Computed values

r²SCAN+SOC predicts that a neutral W vacancy (8-fold site) in TaW2MoAs6 in Cm (30-atom cell, from the pure elements) (remark: doubtful: it includes the strain energy of another functional's geometry) has a formation energy of 2.0 eV. PET-OMat-S (machine-learned potential) predicts that neutral Cd_P in trigonal CsRbCd2P2 in P-3m1 (24-site supercell, all Δμ = 0 relative to the elemental phases) has a formation energy of 1.7 eV. PBEsol gives neutral V_Sb in monoclinic CuSnSbSe3 in P2_1/m (24-site supercell, all Δμ = 0 relative to the elemental phases) a formation energy of 1.0 eV. PBEsol gives neutral In_Mg in tetragonal Mg2InGa in P4/mmm (32-site supercell, all Δμ = 0 relative to the elemental phases) a formation energy of 0.3 eV. r2SCAN predicts that neutral P_Al (site 1 of 2) in tetragonal Ga2Al4P3Sb3 in P-4m2 (24-site supercell, all Δμ = 0 relative to the elemental phases) has a formation energy of 2.5 eV. r²SCAN+D4+SOC predicts that neutral V_Cd (site 3 of 3) in monoclinic Cd3Zn3S4Te2 in Cm (36-site supercell, all Δμ = 0 relative to the elemental phases) (remark: doubtful: it includes the strain energy of another functional's geometry) has a formation energy of 3.3 eV. PBEsol+D3(BJ) gives a neutral Cu interstitial in Ga4AsSb3 in P-4m2 (32-atom cell, from the pure elements) (remark: doubtful: it includes the strain energy of another functional's geometry) a formation energy of 1.4 eV. LDA predicts that a neutral Al-on-Sb antisite in Al4PAsSb2 in Amm2 (48-atom cell, from the pure elements) (remark: doubtful: it includes the strain energy of another functional's geometry) has a formation energy of 2.6 eV.